Calculated properties

We ran rev-vdW-DF2 on O2* → 2 O* on W(110) (remark: this method missed its lab check; it probably has a faster way to split; the saddle is mainly another motion than the bond's breaking) and found that its activation barrier from the adsorbed reactant is 0.11 eV and its energy of the transition state relative to the gas-phase reactant is -1.51 eV.
When F atom elimination from ZrF3Cl upon gas-phase electron capture to leave the ZrF2Cl⁻ anion is calculated with B2GP-PLYP-D3(BJ)//ωB97X-D3(BJ) (remark: not checked against measurements), the thermochemical threshold energy at 0 K is 5.50 eV.
When the reaction TiCpCl* → Ti(Cp)* + Cl* on N/Ti-terminated TiN(100) is calculated with harmonic transition-state theory on r²SCAN+rVV10//rev-vdW-DF2 (remark: the same calculation in rev-vdW-DF2 missed its lab check on barriers), the log10 of the forward rate constant in s⁻¹ (200 °C) is -1.6, the log10 of the forward rate constant in s⁻¹ (300 °C) is 1.0, the log10 of the forward rate constant in s⁻¹ (400 °C) is 2.8 and the log10 of the backward rate constant in s⁻¹ (300 °C, per site at unit coverages) is 9.9.
We ran r2SCAN on an extra Ru atom in amorphous Si2N2O (charge +1, mean over cells' lowest sites) (remark: a learned potential made the glass; the guest binds to a flaw of the glass in some cells) and found that its Bader charge of Ru is 0.30 e and its net spin moment is 1 μB.
When the Be + Sr system (two neutral atoms in free space) (lowest state found, E(AB) − E(A) − E(B)) is calculated with scalar-relativistic Hartree-Fock (remark: not checked against measurements), the interaction energy (2.4 Å apart) is 1.179 eV, the interaction energy (2.6 Å apart) is 0.678 eV, the interaction energy (2.8 Å apart) is 0.453 eV and the interaction energy (3 Å apart) is 0.180 eV.
We ran transition-state theory with Eckart tunneling on ωB97M-V//ωB97X-D3(BJ) (ωB97X-V for some structures) on the gas-phase oxidative addition Ru(PhEt) + H2O → RuH(PhEt)(OH) (PhEt: ethylbenzene) (remark: this method missed its lab check on rates; needs a change of spin, so may be far slower; may be far slower at low pressure) and found that its log10 of the rate constant in cm³ molecule⁻¹ s⁻¹ (100 °C, singlet path, high-pressure limit) is -18.2, its log10 of the rate constant in cm³ molecule⁻¹ s⁻¹ (200 °C, singlet path, high-pressure limit) is -17.3, its log10 of the rate constant in cm³ molecule⁻¹ s⁻¹ (300 °C, singlet path, high-pressure limit) is -16.7 and its log10 of the rate constant in cm³ molecule⁻¹ s⁻¹ (400 °C, singlet path, high-pressure limit) is -16.3.
We ran r2SCAN on t-HfO2 (space group P42/nmc) co-doped with 12.5% Al and 6.25% Ti on cation sites plus 3.12% compensating V_O per O site (unstressed, disorder represented by a single Hf26Al4Ti2O62 quasirandom cell) (remark: the same calculation in r2SCAN+rVV10 missed its lab check; the tetragonal cell is distorted, and is tetragonal only on average) and found that its mean static permittivity (at fixed strain) is 27.1, its lowest principal static permittivity (at fixed strain) is 19.3, its middle principal static permittivity (at fixed strain) is 28.8 and its highest principal static permittivity (at fixed strain) is 33.1.
When a free-standing 1.33 nm diameter [111] nanowire of ruthenium aluminide [Pm-3m] (Al27Ru27 per period, 54 atoms in total) is calculated with RPBE on rescaled r²SCAN geometries (remark: functionals differ widely on its moments), the largest atomic magnetic moment is 0.06 μB, the lowest atomic magnetic moment (negative if opposed to the largest) is 0.00 μB and the net sum of the atomic magnetic moments (per 54-atom cell) is 0.86 μB.
When the electron-attachment-induced cleavage of vapor-phase SnH3(SH) into neutral SnH2(SH) and the atomic hydrogen anion is calculated with B2GP-PLYP-D3(BJ)//ωB97X-D3(BJ) (remark: not checked against measurements), the thermochemical threshold energy at 0 K is 2.51 eV.
When an unsupported (001) nanosheet comprising 6 cationic layers of m-HfO2 (P21/c) (HCl uptake: 1 per 26 Å² per face) is calculated with r²SCAN+rVV10 (remark: the same calculation in HSE06 missed its lab check; sensitive to the arrangement of H; the k-mesh can miss a band edge), the ionisation energy (from the bulk band edge, mean of both faces) is 7.90 eV.
We ran LDA on r²SCAN+rVV10 geometries on the Fe(001)/P4mm-BaTiO3(001)/Fe(001) junction in short circuit (film: 17 cation layers, termination: BaO, electrodes: Fe (bcc) strained to the film, model: abrupt single-domain) (remark: not checked against measurements; sensitive to the k-mesh; carriers spilled into the film in r2SCAN+rVV10, so barriers and fields reflect a pinned band edge, not the interface) and found that its out-of-plane electric field in the film (negative if it opposes the polarization) is 0.0 MV/cm.
When the gas-phase dissociation CuCl(NCMe) → Cu(NCMe) + Cl (NCMe: acetonitrile) is calculated with CCSD(T)//ωB97X-D3(BJ) (remark: not checked against measurements), the bond dissociation energy at 0 K is 5.19 eV.
When Li-Al divacancy in lithium aluminide [Fd-3m] is calculated with r2SCAN (remark: not checked against measurements; its lowest form is 2 × Li vacancy plus Li on Al's site), the binding energy (positive if they attract) (2 × Li vacancy and Li on Al's site) is -0.34 eV.
When a surface Ru atom (bonded to 9 Ru, and to N and Al of the adsorbate; 0.1 Å above the adsorbate-free surface's top heavy atom; one of 3 alike) beside intact adsorbed Al(NMe2)3 on adsorbate-free Ru (0001) facet (at a coverage of 0.99/nm²) is calculated with RPBE ΔSCF on r²SCAN+rVV10 geometries (remark: its lab check passed, but had no case like this), the core-level Ru 3d5/2 binding energy (from the Fermi level, calibrated to one measured line) is 279.79 eV and the core-level Ru 3d5/2 binding-energy shift (relative to the substrate's own line) is -0.21 eV.
When an O atom (bonded to 1 In, 1 Ga and 1 Zn at 1.85 to 2.04 Å) in a-InGaZnO4 at a low density of 4.75 g/cm³ (defect-free, melt-quenched sample 6) is calculated with r²SCAN with semicore states (remark: such values missed their lab check; a learned potential made the glass), the quadrupole coupling C_Q of ¹⁷O is 5.31 MHz.
When the aqueous equilibrium [Fe(H2O)6]³⁺ + P2O7⁴⁻ ⇌ [Fe(HP2O7)(OH)(H2O)3]⁻ + 2 H2O (ligand, in any protonation state: pyrophosphate) is calculated with r²SCAN-D4/SMD//B3LYP-D4 with 12 explicit outer waters (remark: the same calculation in ωB97M-V/SMD missed its lab check; the method's mean absolute error on like measurements is 1.9 log units), the log10 of the binding constant at 25 °C is 15.6.
We ran rev-vdW-DF2 on ring cleavage of cyclo[CCCH2CCHCHCHCH](a) to give CH2CCHCHCHCHCC(a) on PtSi (Si-terminated (011) surface, cell edges b < a < c) (remark: not checked against measurements) and found that its reaction energy (each species adsorbed separately) is -0.33 eV.
We ran r2SCAN on an H atom (neighbours Ga at 1.57 Å (which has 3 O), In at 2.10 Å (5 O); nearest O at 2.56 and 2.56 Å) at an O vacancy holding one H (charge 0; as H on metal; the missing O was bonded to 1 In and 2 Ga; nearest metals Ga at 1.8 Å, In at 2.1 Å, Ga at 2.7 Å, Ga at 3.5 Å and Ga at 3.6 Å) in In-Ga-O in the amorphous phase (In:Ga at. ratio 1:5) (remark: a learned potential made the glass; it may ionize in a larger cell; this form is never the stable one in HSE06) and found that its net s spin on the atom (in its PAW sphere) is 0.004 electrons.
We ran PBEsol + Landauer transport on the Σ37 (743)[-111] symmetric tilt grain boundary in CsCl-type RhAl (remark: the same calculation in r2SCAN missed its lab check on pure metals' clean boundaries; may depend on the cell's size) and found that its specific resistance is 2.80 fΩ m², its mean electron reflection probability is 55.0 % and its Landauer conductance per area is 0.1962 ×10¹⁵ S/m².
When an O-vacancy complex with 2 N in place of 2 neighboring O, near the interface between amorphous HfO2 and the amorphous In3GaZn2O8 beneath it (0.5 Å deep in a-In3GaZn2O8, measured from interface 1) is calculated with r2SCAN (remark: one site in one model; a metastable level in HSE06; the glass itself may hold the carrier; a nearby site is lower; a lower state of another sort isn't counted; the defect moves or rebonds away from this site; includes a wider rearrangement of the stack; the same calculation in HSE06 missed its lab check), the transition level above valence band of amorphous In3GaZn2O8 (+2/+1) is 1.13 eV.
When aqueous [In(H3SiO4)(OH)(H2O)4]⁺ (octahedral, singlet, ligand bound by 1 O, protonated at O ×3; ligand, in any protonation state: silicate) is calculated with ωB97M-V/SMD//B3LYP-D4 with no outer waters, the HOMO energy is -10.829 eV, the LUMO energy (may be a diffuse state) is 0.100 eV, the continuum solvation energy is -361.8 kJ/mol and the dipole moment (about the center of mass) is 7.94 D.
When the dissociation of adsorbed CH3NCH2 into adsorbed CH3NCH and H on the Si/Ti-terminated Ti5Si3(0001) surface is calculated with RPBE//rev-vdW-DF2 (remark: not checked against measurements; its magnetic state may differ from rev-vdW-DF2's; the program warned about an electronic state), the reaction energy (each species adsorbed separately) is -1.42 eV.
We ran r2SCAN on an O atom (bonded to 1 In and 2 Ga; 2.86 Å from the defect) at interstitial H (charge +1; as a hydroxyl; nearest metals Ga at 2.4 Å, In at 2.7 Å, Ga at 2.8 Å, Ga at 3.0 Å and In at 3.2 Å) in In-Ga-O in the amorphous phase (In:Ga at. ratio 2:1) (remark: not checked against measurements; a learned potential made the glass; without the cell's charged background, about 0.2 eV higher per unit of positive charge; with the core hole its sign may differ) and found that its initial-state O 1s binding-energy shift (relative to its element's mean in the defect-free film) is -0.05 eV and its initial-state O 1s binding-energy shift (relative to the same atom without the defect) is 0.06 eV.
When the reaction C5H13O2Si* + H2 → C5H14O2Si + H* at a full inhibitor layer of trimethoxy(propyl)silane (bound by Si(nPr)(OMe)3 + H* → SiC5H13O2* + CH4O; 2.0 per nm²) on amorphous TiO2 with 4.1×10¹⁴ OH/cm² (simulation cell cross-section 1.46 nm²) is calculated with r²SCAN+rVV10 (remark: this method missed its lab check on layers' densities and losses; one patch of a glass that a learned potential made), the activation barrier (from the adsorbed state) is 2.28 eV, the transition-state energy (relative to the separated reactants) is 2.17 eV, the reaction energy (from the separated reactants to the adsorbed products) is 1.34 eV, the reaction energy (from the separated reactants to the separated products) is 2.44 eV, the reaction energy (from the separated reactants to the separated products, with the surface annealed) is 2.32 eV and the desorption energy of the gaseous product is 1.09 eV.
We ran PBE0-D3(BJ)//ωB97X-D3(BJ) on the gas-phase dissociative electron attachment e⁻ + MoCl5(SMe2) → MoCl5⁻ + Me2S (remark: not checked against measurements) and found that its thermochemical threshold energy at 0 K is -3.19 eV.
When a Zn atom (bonded to 5 O; 3.97 Å from the defect) at interstitial H (charge +1; as a hydroxyl; nearest metals Ga at 2.5 Å, Zn at 2.5 Å, Zn at 2.6 Å, Zn at 2.7 Å and In at 2.8 Å) in amorphous In-Ga-Zn-O (In:Ga:Zn = 1:1:4) is calculated with LAK on r²SCAN geometries (remark: such values missed their lab check; a learned potential made the glass), the quadrupole coupling C_Q of ⁶⁷Zn is -7.9 MHz.
We ran rev-vdW-DF2 on O_Si in WSi2(112) (tetragonal phase, Si termination, depth 2.5 Å) (remark: this method missed its lab check on pure metals; metastable, as a structure with a displaced host atom lies over 1 eV lower) and found that its substitution energy (O taken from gaseous H2O minus H2, Si returned to solid Si) is 2.95 eV and its segregation energy (from the like site 4.4 Å deep, negative if this site is favored) is -0.35 eV.
When the gas-phase electron–OsO3F collision process yielding the OsO2F⁺ fragment ion, a neutral O atom and 2 free electrons is calculated with PBE0-D3(BJ)//ωB97X-D3(BJ) (remark: not checked against measurements), the thermochemical threshold energy at 0 K is 14.11 eV.
We ran r²SCAN with semicore states on a Ga atom (bonded to 5 O at 1.89 to 2.02 Å) in amorphous In-Ga-Zn-O (In:Ga:Zn = 1:1:2) (defect-free, melt-quenched sample 4) (remark: such values missed their lab check; a learned potential made the glass) and found that its quadrupole coupling C_Q of ⁷¹Ga is -25.2 MHz.
When a stack of monoclinic HfO2(010) between W(110) electrodes with 5.6 more O per nm² (interface 2) is calculated with PBEsol (remark: one small model of the interface; the same calculation in HSE06 failed its lab check on electron barriers), the hole barrier from the Fermi level to the oxide's VBM is 2.76 eV.
When the initial uptake of PCl3 with no inhibitor on clean silicon (100) with p(2×2) buckled dimers versus amorphous Al2O3 with OH groups at a density of 7.2 nm⁻² (precursor pressure at the surface 10 Pa) is calculated with transition-state theory on r²SCAN+rVV10 (no better than guessing on published processes) (remark: this method missed its lab check on sticking probabilities; first steps on ideal surfaces, not a film's selectivity; one patch of a glass that a learned potential made; the limits are for a further step that takes 1 s or no time; the slab has a lower form; this approach missed its lab check on selectivity; uptake on Al2O3 may be too low; uptake on bare Si may be too high), the lower limit of log10 of the uptake rate on bare Si over that on Al2O3 (400 °C) is 0.0, the lower limit of log10 of the uptake rate on bare Si over that on Al2O3 (500 °C) is 0.0, the lower limit of log10 of the uptake rate on bare Si over that on Al2O3 (600 °C) is 0.0, the upper limit of log10 of the uptake rate on bare Si over that on Al2O3 (400 °C) is 6.1, the upper limit of log10 of the uptake rate on bare Si over that on Al2O3 (500 °C) is 5.9 and the upper limit of log10 of the uptake rate on bare Si over that on Al2O3 (600 °C) is 5.8.
When the reaction Ti(N(CH3)2)4* → Ti(N(CH3)2)3* + N(CH3)2* on Si-terminated TiSi(210) (axes b < c < a) is calculated with RPBE//rev-vdW-DF2 (remark: this method puts whole depositions too far uphill), the reaction energy (each species adsorbed separately) is -0.81 eV.